At the PBEsol+DMFT level, cubic Mo3Rh (Pm-3n, no. 223) (-0.75% (110) biaxial strain) shows a largest lasting moment of a d shell in the paramagnet of 0.143 μB, a largest instantaneous moment of a d shell of 1.780 μB and a mass enhancement of the quasiparticles of 1.167.
According to r2SCAN, cubic Sc3AlO (Pm-3m, no. 221) has a density of states within about 0.2 eV of the Fermi level of 0.662 states/eV per atom, a shear modulus (Hill average) of 68.80 GPa, a Young's modulus (Hill average) of 170.6 GPa, an elastic constant C11 of 193.2 GPa, an elastic constant C12 of 66.98 GPa and an elastic constant C44 of 72.87 GPa.
According to RPA@r2SCAN, tetragonal Ba2TaO4 (I4/mmm, no. 139) has a formation energy of -3.03 eV per atom.
According to r2SCAN+D3(BJ), tetragonal RuBi4Br2 (I4/m, no. 87) (ε_biax = +3% in the (110) plane, all other strains zero) has a calculated smallest direct gap of 1.137 eV.